| Crystal | Theory | Remark | Index of refraction at 1550 nm |
|---|---|---|---|
| a-Ge–Sb–Se (13 at.% Ge, 46 at.% Sb and 41 at.% Se) | r2SCAN with HSE06's shift | a learned potential made the glass | 4.360 |